First-principles data

hexagonal Ti-Ir-Rh-In compound Ti3IrRhIn3 (space group P-6) / PET-MAD-S 1.6 (machine-learned potential) / lowest optical phonon frequency at Γ (imaginary shown as negative): 77.82 cm-1
monoclinic Ta-Ni-Ir compound Ta4NiIr7 (space group C2/m), (001) in-plane biaxial strain of -2% / DFT-PBEsol / DOS within ~0.4 eV of EF: 0.564 states/eV per atom / elastic strain energy: 19.99 meV per atom / direction-averaged in-plane stress σip (positive for tension): -11.42 GPa
orthorhombic Ni2LaSbC (space group Cmcm) / MACE-MPA-0 (machine-learned potential) / atomic volume: 17.1 A^3/atom
Hf4Cr (space group I4/m), on the lattice of Hf4W / DFT-PBEsol / mean nearest-neighbor separation: 2.756 Å / mean bond length between the Cr site and its 8 nearest neighbours: 2.756 Å